(0 0 1) β-lithium vanadyl phosphate surface, top layer a half-occupied layer of O, then V, O, P, Li₂O₄, P, O, V and 4 O; r2SCAN+U; surface energy σ 0.69 J/m²
Te2Se (P63mc), (11-20) surface, ending in Te2Se over Te2Se, from the bulk band edges; HSE; CBM depth below vacuum 4.63 eV
TlBeSbCl6 (P3); r2SCAN+rVV10; layer thickness between outermost atomic planes 4.53 angstrom; layer strain upon isolation from the bulk -2.0 %; bulk layer spacing d 6.11 angstrom; distance of closest approach between atoms of different layers 3.39 angstrom
4H-silicon carbide (P6₃mc), Ba incorporated on the C sublattice, 2b position, (x, y, z) = (1/3, 2/3, 0.44), growth chemical potentials giving the defect its lowest E_form; r2SCAN with HSE06 band edges (remark: further charges may be stable); E_f(q = +4, EF = E_VBM) 8.23 eV; E_f(q = +3, EF = E_VBM) 8.83 eV; E_f(q = +2, EF = E_VBM) 9.89 eV; E_f(q = +1, EF = E_VBM) 11.84 eV; E_f(q = 0, EF = E_VBM) 13.96 eV; E_f(q = -1, EF = E_VBM) 16.40 eV
(1 0 0) orthorhombic YCoGa surface (Pnma), top layer Y, then Co; r²SCAN; on-site magnetic moment μ of the outermost Co atoms 1.45 μ_B
orthorhombic Bi₂O₂(TeO₃) (Aem2), Cl incorporated on the O sublattice, Wyckoff 4c, x = 0.21, y = 0.25, z = 0.35; r2SCAN+rVV10 with HSE06 band edges; (+/-) charge transition level above the VBM 2.75 eV; (+/-) charge transition level below the CBM 0.39 eV
(0 0 1) ThCr2Si2-type LaCo₂Si₂ surface (I4/mmm), top layer a half-occupied layer of La, then Si; r²SCAN; half the trace of the surface stress tensor (tensile positive) 1.2 N/m
brannerite-type cadmium metavanadate, antisite vanadium on the Cd sublattice; r2SCAN with HSE06 band edges (remark: further charges may be stable); number of unpaired electrons in the +3 charge state 0.00; number of unpaired electrons in the +1 charge state 2; number of unpaired electrons in the 0 charge state 3
rhombohedral indium gallium zinc oxide (ZnInGaO₄) (R3m), Bi incorporated on the Ga sublattice, under the most favorable growth conditions for the defect; r2SCAN with HSE06 band edges (remark: further charges may be stable); E_f(q = +1, EF = E_VBM) 0.11 eV; E_f(q = 0, EF = E_VBM) 1.63 eV
zircon-type hafnium silicate, Al incorporated on the Si sublattice next to Al incorporated on the Si sublattice; r²SCAN; metastable (0/-) charge transition level above the VBM 0.09 eV; metastable (-/2-) charge transition level above the VBM 0.48 eV
InGeS3 (P-31m), N on S's site; r2SCAN+rVV10 with HSE06 band edges; PL FWHM (300 K, hole capture, initial charge -1) 0.38 eV
BaMg2Bi2 (P-3m1), Mg vacancy; r2SCAN+rVV10 with HSE06 band edges (remark: further charges may be stable); (2+/-) charge transition level above the VBM 0.03 eV; (2+/-) charge transition level below the CBM 1.09 eV; (-/2-) charge transition level above the VBM 0.07 eV; (-/2-) charge transition level below the CBM 1.05 eV
orthorhombic HgZn₂S₃ (Fdd2), Zn vacancy, 8a site (0, 0, 0.5), most favorable growth conditions for the defect; r2SCAN with HSE06 band edges (remark: further charges may be stable); E_form (EF at midgap) 1.45 eV
orthorhombic barium dititanate (BaTi₂O₅) (Pnma), Fe incorporated on the Ti sublattice, Wyckoff 4c, x = 0.27, y = 0.25, z = 0.9; HSE; (+/0) charge transition level above the VBM 0.91 eV; (+/0) charge transition level below the CBM 3.63 eV; (0/-) charge transition level above the VBM 1.67 eV; (0/-) charge transition level below the CBM 2.86 eV; (-/2-) charge transition level above the VBM 4.20 eV; (-/2-) charge transition level below the CBM 0.33 eV
(10-10) trigonal IrSn₄ surface (P3₁21), top layer a half-occupied layer of Sn, then Sn; r²SCAN; surface energy σ 0.86 J/m²
L12-ordered Mn₃Ir, dilute Cr dopant; r²SCAN (remark: it replaces Mn); dissolution energy at saturation 0.08 eV; misfit volume ΔV 0.3 Å³ per solute atom; magnetic moment m of the solute -3.1 μ_B